crystal & symmetry & method & volume [Å³ per atom] \\
\hline
Co$_2$Ag$_2$Sn$_3$ & Amm2, orthorhombic & PET-OMat-S (machine-learned potential) & 19.6 \\